Computed values

the La-Rh-Ga compound La4Rh2Ga in Cc, no. 9 was studied in DFT-r2SCAN, where its La 5d PDOS at E_F (states/eV/La atom) equals 0.86, its La 4f PDOS at E_F (states/eV/La atom) equals 0.091, its Rh 4d PDOS at E_F (states/eV/Rh atom) equals 0.24, its Ga 4s PDOS at E_F (states/eV/Ga atom) equals 0.025 and its Ga 4p PDOS at E_F (states/eV/Ga atom) equals 0.58. Within DFT-r2SCAN, the Mg-Pd-Bi compound Mg6Pd2Bi in Immm, no. 71 is found to have a DOS(E_F) (with SOC) of 0.37 per eV per atom. Within DFT-r2SCAN, Zr3Al3N in Fd-3m is found to have a shear modulus of 94.2 GPa, a Young's modulus of 232 GPa, a Poisson's coefficient ν of 0.23, a volumetric mass density of 5.31 g/cm3, an inverse volume compressibility of 144 GPa and a universal anisotropy index A^U of 0.00. Sr2Zn7Si in P-4m2 was studied in DFT-r2SCAN, where its unscreened plasma frequency equals 5.37 eV, its v_F,rms equals 7.12 ×10⁵ m/s, its ρλ equals 12.7 ×10⁻¹⁶ Ω m², its minimum plasma frequency equals 3.82 eV, its largest intraband plasma frequency equals 6.00 eV and its ρλ along the most favorable axis equals 10.2 ×10⁻¹⁶ Ω m².